First-principles data

Crystal	Symmetry	System	Method	Remark	Result
amorphous Si3N4 with 4.3 NH2 and 4.3 NH per nm²	-	O atom (in C6MoO6; bonded to C; 5.1 Å above the adsorbate-free surface's top heavy atom) of reacted Mo(CO)6 (turned into C6H2MoNO6 (with NH2 from the slab, on Si)), coverage 0.86 per nm²	r2SCAN on r2SCAN+rVV10 geometries	one small patch, and a learned potential made the glass; the surface is metastable, as it has a lower form; other products may be lower	O Bader charge (ground state) -1.15 e; Bader atomic charge q(O) in the core-hole final state, hole charge counted -0.68 e; number of electrons gained by the adsorbate on core-hole formation from Bader analysis, which overestimates the charge transfer 0.14
C15 ZrMo2	-	cell and coordinates from the r²SCAN meta-GGA	PBEsol	-	areal ballistic conductance for transport normal to the (001) plane 0.634 ×10¹⁵ S/m²; areal ballistic conductance for transport normal to the (110) plane 0.639 ×10¹⁵ S/m²; areal ballistic conductance for transport normal to the (111) plane 0.621 ×10¹⁵ S/m²
CHCCHCCHCO/Ru(0001)	-	-	RPBE//rev-vdW-DF2	the same calculation in rev-vdW-DF2 missed its lab check	E_f [CH4(g)/H2O(g)/H2(g) reference] 7.91 eV
Si vacancy with added H near the interface of SiO2 on Si(001) (model 3)	-	depth in Si = 3.4 Å, relative to interface 1	HSE06	one site in one model; a nearby site is lower; a lower state of another sort isn't counted; includes a wider rearrangement of the stack; not checked against measurements	hydrogen binding energy (positive when bound, relative to the free atom) for a charge-conserving reaction at q = 0 2.66 eV; energy required to remove H as a free atom with EF at the top of the Si valence band 3.10 eV; energy gained on binding a free hydrogen atom when the Fermi level lies at silicon mid-gap 2.70 eV
decomposition of surface-bound CH2C(OH)CHCO to surface-bound CH2C(O)CHCO and hydrogen adatom on Ni(111)	-	-	r2SCAN+rVV10//rev-vdW-DF2	the same calculation in rev-vdW-DF2 missed its lab check	Ea from the adsorbed reactant 0.63 eV; apparent activation energy relative to the gas-phase reactant -2.15 eV
alpha-aluminum oxide	-	O vacancy, charge +1, spin 1/2, about C2 symmetry, nucleus: Al with 5 O at 1.79 to 1.96 Å, 2.94 Å from the atom with the most spin, mean of 2 alike	PBEsol on HSE06 geometries	the isotropic part lacks core polarization	²⁷Al Fermi contact coupling A_iso 38.7 MHz; axial hyperfine coupling constant b of ²⁷Al with A∥ = a + 2b 5.90 MHz
amorphous oxide with a metal composition of In:Ga:Zn = 3:1:1	-	O atom (bonded to 4 In; 2.93 Å from the defect) at interstitial H (charge -1; as a hydroxyl; nearest metals In at 2.7 Å, In at 2.8 Å, In at 2.9 Å, In at 3.0 Å and Zn at 3.1 Å)	r2SCAN	such values missed their lab check; a learned potential made the glass; metals trap two of the electrons, and in HSE06 such forms are almost never as stable as charge +1; includes a lasting rearrangement of the glass	¹⁷O quadrupole coupling C_Q (eQV_zz/h) 2.57 MHz; asymmetry parameter of the nuclear quadrupole interaction 0.31
H3PO4-mediated Si–O bond hydrolysis in Si(OSiH3)2Cl–OSiH3 (SiO2 cluster model) in water	-	3 added explicit waters, c(etchant) = 1 mol/L, along the associative path	r2SCAN-D4/SMD//B3LYP-D4	this method missed its lab check; a structure keeps a stray imaginary mode	Gibbs free energy of the first intermediate (adduct) relative to the separated reactants at 25 °C 41.4 kJ mol⁻¹
an isolated pair of neutral Na and Rh atoms	-	lowest electronic state found, relative to the separate atoms	scalar-relativistic Hartree-Fock	not checked against measurements	interatomic potential at 0.5 Å 972.0 eV; interatomic potential at 0.6 Å 540.4 eV; interatomic potential at 0.7 Å 321.9 eV; interatomic potential at 0.8 Å 203.9 eV; interatomic potential at 0.9 Å 131.6 eV; interatomic potential at 1 Å 84.98 eV
wurtzite aluminum nitride	P63mc, hexagonal	Pt replacing Al, charge state -3, Pt relaxed off-center	r2SCAN	-	closest Pt···N contact distance among N atoms adjacent to Pt or to its site before relaxation 2.10 Å; k_stretch(Pt–N) for the N closest to Pt among those adjacent to it or to its initial site 10.3 eV/Å²; platinum–nitrogen separation (2nd closest N atom neighbouring Pt or its initial position) 2.16 Å; spring constant for stretching between platinum and the 2nd closest nitrogen atom adjacent to it or to its initial position 7.6 eV/Å²; closest Pt···Al contact distance among Al atoms adjacent to Pt or to its site before relaxation 2.44 Å; k_stretch(Pt–Al) for the Al closest to Pt among those adjacent to it or to its initial site 5.4 eV/Å²
amorphous oxide with a metal composition of In:Ga:Zn = 1:1:2	-	Zn atom (neighbours O at 1.89, 2.04 and 2.09 Å; nearest metal Zn at 2.56 Å; 2.07 Å from the defect) at an O vacancy (charge +1; the missing O was bonded to 1 In, 1 Ga and 2 Zn; nearest metals Zn at 1.8 Å, Zn at 2.1 Å, In at 2.1 Å, Ga at 2.4 Å and Zn at 3.5 Å)	HSE06 on r2SCAN geometries	not checked against measurements; a learned potential made the glass; it may ionize in a larger cell; the isotropic part lacks core polarization; this form is never the stable one in HSE06	isotropic HFCC of ⁶⁷Zn 212 MHz; ⁶⁷Zn hyperfine principal value (smallest in magnitude) 200 MHz; zinc-67 principal hyperfine parameter A of intermediate magnitude 204 MHz; ⁶⁷Zn hyperfine principal value (largest in magnitude) 231 MHz
Al–N bond cleavage in Al(OH)2(H2O)-NHAl(OH)2(H2O) (a cluster model of AlN) by HBr in aqueous solution	-	alternative to the lowest reaction path found, bond from metal to entering group formed first, 3 extra explicit waters, c(etchant) = 1 mol/L, etchant fragments already together	r2SCAN-D4/SMD//B3LYP-D4	this method missed its lab check; the metal has fewer neighbors than in many solids, so may react far more easily than its film; the metal may hold too few waters; ωB97M-V's barriers on metals are below measured ones; forms with a further bridge, which can be much lower, were left out	effective activation Gibbs energy at 25 °C (maximum rise above the lowest preceding minimum, reactants included) 78.8 kJ mol⁻¹